We ran PBEsol ΔSCF on r2SCAN+rVV10 geometries on a surface Ti atom (bonded to 5 N, and to Al of the adsorbate; 0.2 Å below the adsorbate-free surface's top heavy atom) beside the adsorbed product of the step AlMe2(OiPr) → AlMe(OiPr)* + Me* on TiN(100) (clean surface) (θ = 0.86 nm⁻²) (remark: its lab check passed, but had no case like this; the program warned about the relaxation's electronic state; the product may have lower forms) and found that its Ti 2p3/2 binding energy shift relative to the substrate peak is -0.36 eV.